Computed values

Compound & Space group & Case & Functional & net magnetization [μB/atom] \\
\hline
molybdenum vanadium sulfide Mo₃VS₈ & P6̄m2, hexagonal & (0001)-plane biaxial strain: -0.75% & vdW-DF2 & 0.08 \\
CoW intermetallic & Pm3̄m, cubic & at the lattice parameters of CoFe & hybrid DFT (HSE06) & 1.11 \\